{"formula": "reaction AlH2(iPr-amd)* → AlH2* + iPr-amd* on Al/Cu-terminated θ-CuAl2(101)", "case": "iPr-amd: N,N'-diisopropylacetamidinate", "xc": "rev-vdW-DF2", "transition-state Al–N bond length for the bond being broken [angstrom]": 2.45, "magnitude of the imaginary frequency at the transition state in the rigid-slab approximation [cm-1]": 123, "change in forward activation energy on including zero-point energy [eV]": 0.04}